Calculated properties

Calculations on CsIn2Sb2 (space group P-3m1) with r2SCAN+rVV10 yield a magnetic moment of 0.00 μB/atom. Calculations on monoclinic HgCd<sub>3</sub>Ga<sub>4</sub>As<sub>4</sub>S<sub>4</sub> (space group Pm) with r2SCAN+rVV10 yield a magnetic moment of 0.00 μB/atom.